Sc3Ir2Zn (space group Cmmm) by r2SCAN meta-GGA → E$_f$ -0.90 eV atom⁻¹